First-principles data

Crystal, Case, Theory, Remark, Result
bare TiN(100), "reaction [C4H9S]* + LaCp3 → C5H5* + [C4H9S]La(C5H5)2 (LaCp3 = tris(cyclopentadienyl)lanthanum) at a full inhibitor layer of butanethiol (bound by BuSH → C4H9S* + ½ H2; 5.6 per nm²), less one molecule per cell,, 1.78 nm² cell", r2SCAN+rVV10, not checked against measurements; in the adsorbed product the ligand only bridges to the surface; other bonds change too; the reference layer relaxed to a lower form, energy of the adsorbed products relative to the separated reactants 0.74 eV
bare W(110) slab, "WOCl4 adsorbed on a full inhibitor layer of aniline (bound by aniline → C6H6N* + ½ H2; 2.7 per nm²), less one molecule per cell,, 1.48 nm² supercell", transition-state theory on rev-vdW-DF2//r2SCAN+rVV10, not checked against measurements; with estimated vibrations, "Arrhenius activation energy of molecular desorption at 400 °C 4.34 eV; 250 °C rate constant for desorption as the intact molecule, as log10(k/s⁻¹) -24.1; 400 °C rate constant for desorption as the intact molecule, as log10(k/s⁻¹) -14.8; 550 °C rate constant for desorption as the intact molecule, as log10(k/s⁻¹) -8.9"
bare Ru(0001), "reaction Ru(tmm)(CO)3 → Ru(tmm)(CO)2* + CO* (Ru(tmm)(CO)3 = tricarbonyl(trimethylenemethane)ruthenium) at a full inhibitor layer of (3-aminopropyl)triethoxysilane (bound by APTES → SiC9H22NO3* + ½ H2; 1.3 per nm²), less one molecule per cell,, 1.57 nm² cell", rev-vdW-DF2//r2SCAN+rVV10, not checked against measurements, energy of the adsorbed products relative to the separated reactants -3.58 eV
a-Al2O3 with an OH site density of 7.2 sites/nm², "MoF6 adsorbed on a full inhibitor layer of acetic acid (bound by AcOH + OH* → C2H3O2* + H2O; 5.4 per nm²), 10 Pa gas pressure, 1.11 nm² cell", transition-state theory on optB88-vdW//r2SCAN+rVV10, "not checked against measurements; one patch of a glass that a learned potential made; the inhibitors move aside, over an unknown barrier; the reference layer relaxed to a lower form; the slab has a lower form; with estimated vibrations", "lg θeq for molecular adsorption at 400 °C, with no reactions considered -10.2"
a-HfO2 with an OH site density of 6.7 sites/nm², "(cyclopentadienyl)tris(dimethylamido)hafnium adsorbed on a full inhibitor layer of 1,2,4-triazole (bound by triazole + OH* → C2H2N3* + H2O; 4.2 per nm²), 1.19 nm² supercell", ωB97M-V//r2SCAN+rVV10, not checked against measurements; one patch of a glass that a learned potential made, "adsorption energy for molecular (undissociated) adsorption, negative if favourable -1.15 eV"
bare Cu(111) slab, "reaction CoCp(CO)2 → Co(C5H5)(CO)* + CO* (CoCp(CO)2 = dicarbonyl(cyclopentadienyl)cobalt) at a full inhibitor layer of acetylacetone (enol) (bound by Hacac → C5H7O2* + ½ H2; 2.7 per nm²), less one molecule per cell,, 10 Pa gas pressure, 1.48 nm² cell", transition-state theory on r2SCAN+rVV10, "not checked against measurements; an unconfirmed saddle; the inhibitors move aside, over an unknown barrier; with estimated vibrations", "activation energy for reaction out of the adsorbed state from the Arrhenius equation at 250 °C 0.27 eV; base-10 logarithm of the Arrhenius A factor for reaction from the adsorbed precursor state in s⁻¹ at 250 °C 13.1; log10 of the rate constant from the adsorbed state in s⁻¹ at 250 °C 10.4; log kb (base 10, backward reaction, s⁻¹) at 250 °C 8.4; log10 of the site-normalized forward reaction rate in s⁻¹ at 250 °C, treating the reaction as irreversible 4.2"
bare Pt(111) slab, "MoCl5 adsorbed on a full inhibitor layer of butanal (bound by butanal → C4H7O* + ½ H2; 5.4 per nm²), less one molecule per cell,, 1.67 nm² supercell", optB88-vdW//r2SCAN+rVV10, "not checked against measurements; it binds more strongly between the inhibitors; the adsorbed precursor is ionized, so this holds only at about one per cell; the reference layer relaxed to a lower form", "adsorption energy for molecular (undissociated) adsorption, negative if favourable -0.97 eV"
amorphous TiO2 with 4.1 OH per nm², "TiCl4 adsorbed on a full inhibitor layer of (dimethylamino)trimethylsilane (bound by SiMe3(NMe2) + H* → SiC3H9* + C2H7N; 3.4 per nm²), less one molecule per cell,, 1.46 nm² cell", r2SCAN+rVV10, not checked against measurements; includes a rearrangement of the surface; it binds more strongly between the inhibitors; one patch of a glass that a learned potential made, "adsorption energy for molecular (undissociated) adsorption, negative if favourable -1.09 eV"
amorphous Si3N4 with surface densities of 4.3 NH2 and 4.3 NH per nm², "reaction Ru(tmm)(CO)3 → Ru(tmm)(CO)2* + CO (Ru(tmm)(CO)3 = tricarbonyl(trimethylenemethane)ruthenium) at a full inhibitor layer of 1,2-ethanedithiol (bound by ethanedithiol + NH2* → C2H5S2* + NH3; 3.4 per nm²), less one molecule per cell,, 1.16 nm² supercell", optB88-vdW//r2SCAN+rVV10, not checked against measurements; its edge-sharing tetrahedra may be unusually reactive; one patch of a glass that a learned potential made; the reference layer relaxed to a lower form; the slab has a lower form, "energy of the adsorbed products relative to the separated reactants 0.33 eV; ΔE, separated reactants → separated products 0.58 eV"
product state of O-H* + Ru(cymene)(chd) → O-Ru(cymene)(chd·H)* on amorphous SiO2 with 4.1 OH per nm², "reaction Ru(cymene)(chd·H)* + H2 → RuH(cymene)(chd·H)* + H* (with that H on an atom that held the fragment), 10 Pa gas pressure, 1.45 nm² cell", transition-state theory on rev-vdW-DF2//r2SCAN+rVV10, "not checked against measurements; a by-product's leaving isn't counted; a lower path may exist; a product has no bond to the surface, and might desorb; one patch of a glass that a learned potential made; other bonds change too; the precursor's own reaction is doubtful; the product can fall back, so it assumes a further step that takes 1 s; the slab has a lower form", "log10 of the net turnover frequency in s⁻¹ at 150 °C, neglecting competing reactions -9.2; log10 of the net turnover frequency in s⁻¹ at 250 °C, neglecting competing reactions -7.0; log10 of the net turnover frequency in s⁻¹ at 350 °C, neglecting competing reactions -6.7; log10 of the net turnover frequency in s⁻¹ at 450 °C, neglecting competing reactions -7.2"
bare Mo(110) versus amorphous InGaZnO4 with 6.9 OH per nm², "initial uptake of bis(ethylbenzene)molybdenum with no inhibitor, precursor at 10 Pa", transition-state theory on r2SCAN+rVV10 (no better than guessing on published processes), "this method missed its lab check on sticking probabilities; first steps on ideal surfaces, not a film's selectivity; one patch of a glass that a learned potential made; the limits are for a further step that takes 1 s or no time; the slab has a lower form; this approach missed its lab check on selectivity; uptake on InGaZnO4 may be too low; uptake on Mo(110) may be too high", lower limit of log10 of the uptake-rate ratio Mo(110)/InGaZnO4 at 150 °C 0.0; upper limit of log10 of the uptake rate on Mo(110) over that on InGaZnO4 at 150 °C 8.0
"Si(100)-(2×1), with one H on each dimer atom, carrying the product of Mo(PhEt)2 → Mo(PhEt)* + PhEt (with further changes of bonds)", "reaction MoH2(PhEt)* + H2 → MoH2(H2)* + PhEt, 1.18 nm² supercell", optB88-vdW//r2SCAN+rVV10, not checked against measurements; a structure isn't fully relaxed; the precursor's own reaction is doubtful, "ΔE, separated reactants → separated products 2.85 eV"
a-MoO3 with 4.1 OH/nm² (Mo native oxide model), "reaction Ru(EtCp)2 → C14H17Ru* + H* (by C-H scission; Ru(EtCp)2 = bis(ethylcyclopentadienyl)ruthenium) at a full inhibitor layer of pyridine (bound by pyridine → C5H4N* + H*; 2.0 per nm²), less one molecule per cell,, 10 Pa gas pressure, 1.46 nm² cell", transition-state theory on rev-vdW-DF2//r2SCAN+rVV10, not checked against measurements; an unconfirmed saddle; its electronic state is in doubt; one patch of a glass that a learned potential made; with estimated vibrations, log10 of the rate constant from the adsorbed state in s⁻¹ at 250 °C -8.1
wurtzite CoO(0001) with 5.7 bridging OH per nm² (a model of cobalt's native oxide), "reaction Ru(tmm)(CO)3 → C7H5O3Ru* + H* (by C-H scission, and then H2O leaves to the gas; Ru(tmm)(CO)3 = tricarbonyl(trimethylenemethane)ruthenium) at a full inhibitor layer of (dimethylamino)trimethylsilane (bound by SiMe3(NMe2) + H* → SiC3H9* + C2H7N; 2.8 per nm²), less one molecule per cell,, 1.40 nm² cell", r2SCAN+rVV10, -, d(H–O) of the reacting pair at the TS 1.22 Å; d(C–Co) of the reacting pair at the TS 2.21 Å; d(C–H) of the reacting pair at the TS 1.43 Å; d(O–Co) of the reacting pair at the TS 2.71 Å
bare Mo(110), "reaction C11H19O2* + H2 → Hthd + H* at a full inhibitor layer of 2,2,6,6-tetramethyl-3,5-heptanedione (enol) (bound by Hthd → C11H19O2* + ½ H2; 1.3 per nm²), 1.54 nm² cell", r2SCAN+rVV10, this method missed its lab check on layers' densities and losses; a higher saddle may lie on the way, "transition-state level, with the zero of energy at the separated reactants 0.63 eV; highest energy barrier from a minimum lying on the path itself 1.49 eV"